Computed values

Br$_{6}$CrTl$_{3}$ (P2$_{1}$/c, monoclinic) / r2SCAN+U+rVV10 / CBM effective mass 1.60 m₀